First-principles data

compound	system	method	remark	mean length of the bonds involved in the stretch [angstrom]
Q³ α-cristobalite SiO2(101) surface (4.9 SiOH nm⁻²)	band of the antisymmetric Si-Cl stretch of Cl bonded to Si (3 modes per cell) at the reacting site after the step O-SiMe3* + Si2Cl6 → O-Si(SiCl3)Cl2* + SiMe3Cl (earlier: SiMe3(NMe2) binds at O-H and loses NMe2 as HNMe2; SiCl3 = trichlorosilyl), computational cell 1.6 nm² in area	DFT (PBEsol)	the product may have lower forms	2.043